CuAlTeSe (space group Cc); DFT-r2SCAN; volume 24 Å³ per atom
manganese niobate (space group Pbcn, No. 60); DFT-HSE06; energy of formation -2.6 eV per atom